Simulation summary

wurtzite MgSe was studied in PBE0, where its computed smallest direct gap equals 4.309 eV. Experiment gives MgSe (zinc blende, F-43m) a band gap of 4.05 eV (300 K).